Computed values

- Gd3AlO6 (Cmc21): HSE06 hybrid DFT computed band gap E$_g$ 5.82 eV
- Ag$_4$MnCl$_6$F (F$\bar{4}$3m, cubic): r2SCAN+U+rVV10 average net Bader charge per Ag atom 0.68 e, average net Bader charge per Mn atom 1.53 e, average net Bader charge per Cl atom -0.58 e, average net Bader charge per F atom -0.76 e